Y2SbAs (space group P4/mmm) by vdW-DF-C09 => energy of mixing ΔE_mix (reference states: YSb and YAs, both in space group Fm3̄m) 56.23 meV per atom